Computed values

Calculations on Rh(CH2CHCHCH2)Cp adsorbed on Rh(100) with rev-vdW-DF2 (remark: this method missed its lab check; an adsorbate's ring lies on the surface, and has nearly left its metal) yield a formation energy (against Rh(CH2CHCHCH2)Cp(g)) of -3.98 eV and a formation energy relative to Rh(s), CH4(g) and H2(g) of 6.92 eV.